First-principles data

With DFT-LDA, we obtain for Ga3AlP2Sb2 [P3m1] a density of states within about 0.2 eV of the Fermi energy of 0.079 states/eV per atom. Calculations on PbSi6C [P-42m] with DFT (PBEsol) yield a density of states within about 0.2 eV of the Fermi energy of 0.185 states/eV per atom.